First-principles data

Formula	Space group	Method	θ$_D$ from the mean sound velocity [K]
La2CuAuZn4Sn2	Amm2	PET-OMAD-S (machine-learned potential)	222.6